Computed values

La2 Mg1 O6 Si1 (I4/m), (100) slab, t<sub>film</sub> = 5.4 Å by PBEsol+D3(BJ) (remark: doubtful: it includes the strain energy of another functional's geometry) -> specific surface energy 1.9 J m-2
Cr1 Ru1 Ta6 (I4/mmm), (100) slab, t<sub>film</sub> = 4.5 Å by PBEsol -> specific surface energy 2.8 J m-2